DFT results

crystal, space group, system, theory, remark, result
PbxMn1−xS (x = 0.75), "Fm-3m, No. 225", random solid solution, r2SCAN+rVV10, -, heat of mixing 56.5 meV atom⁻¹; interaction parameter Ω 0.602 eV per shared site; crystallographic density Dx 6.92 g/cm³; volume in excess of the Vegard's law prediction 1.9 %
rhombohedral Sb2Te3, -, Te_Sb center, HSE06, further charges may be stable, (-/+) thermodynamic transition level above the valence band edge 0.09 eV; (-/+) thermodynamic transition level below the conduction band edge 0.35 eV
RhSr2SbO6, "P21/c, No. 14", "O_i center, in the growth regime where the defect forms most readily", r2SCAN with HSE06 band edges, further charges may be stable, defect formation energy at the valence band maximum (q = 0) 3.33 eV
Ag2SrBaP2(0001) slab, "P-3m1, No. 164", terminated by a half-occupied layer of Ba over AgP, r2SCAN+rVV10, "The ionisation energy lies outside the usual range, so it may be wrong", surface energy σ 1.0 J/m^2
ZrKCsS3, "C2/c, No. 15", self-localized electron, r2SCAN+rVV10, -, stabilisation energy of the self-trapped state 0.32 eV; depth of the level below the bottom of the conduction band 0.90 eV; lattice distortion energy 0.58 eV; hopping barrier 0.04 eV
FeMnGe(10-10) slab, "P-3m1, No. 164", terminated by a half-occupied layer of Mn over FeGe, r²SCAN, -, work function 4.3 eV
Sr3Ga4O9, P-1, "Sr on Ga's site, site 2i at 0.25 0.75 0.44, in the growth that favours it most", r2SCAN with HSE06 band edges, -, energy of defect formation with the Fermi level at the gap centre 2.06 eV
TlHCO2, Pnna, "Pb on Tl's site, in equilibrium with the phases into which the crystal would decompose", r2SCAN with HSE06 band edges, -, energy of defect formation with the Fermi level at the gap centre 0.68 eV
fluorite-type BaF2, -, Ba_i center, r2SCAN with HSE06 band edges, further charges may be stable, N_unpaired (q = +2) 0.00; N_unpaired (q = +1) 1; N_unpaired (q = 0) 2
Pd5Zr(001) slab, "Cmmm, No. 65", terminated by ZrPd2 over 3 Pd, r²SCAN, -, work function 4.3 eV
Ge4Se9, "Pca21, No. 29", "Br_Se center, Wyck. 4a, frac. coords. 0.15 0.34 0.48, most defect-favoring growth limit", r2SCAN+rVV10 with HSE06 band edges, -, defect formation energy at the valence band maximum (q = +1) 0.44 eV; defect formation energy at the valence band maximum (q = 0) 1.70 eV; defect formation energy at the valence band maximum (q = -1) 2.96 eV
PtCaSi(001) slab, "P21/c, No. 14", terminated by Si over Ca, r²SCAN, -, surface energy σ 1.4 J/m^2